diamond cubic silicon (space group Fd-3m), Pb_Si center, neutral by HSE06 (partly with r2SCAN force constants) + T-matrix (remark: not checked against measurements) -> lowest resonant phonon-scattering frequency (sharp or broad, from the scattering phase shifts) 2.0 THz
amorphous InGaZnO_x (In/Ga/Zn molar ratio 2/1/1), In atom (bonded to 5 O; to 6 O without the defect; 2.35 Å from the defect) at an O vacancy (charge 0; the missing O was bonded to 2 In, 1 Ga and 1 Zn; nearest metals Ga at 2.2 Å, Zn at 2.2 Å, In at 2.3 Å, In at 2.6 Å and In at 3.0 Å) by r2SCAN meta-GGA (remark: not checked against measurements; a learned potential made the glass; includes a lasting rearrangement of the glass; with the core hole its sign may differ) -> initial-state In 1s binding-energy shift (relative to its element's mean in the defect-free film) 0.15 eV, initial-state In 1s binding-energy shift (relative to the same atom without the defect) 0.42 eV